First-principles data

Task: estimate the r2SCAN+D4 result for CsRbLa2O4 (space group P-6m2).
Answer: formation energy -2.85 eV/atom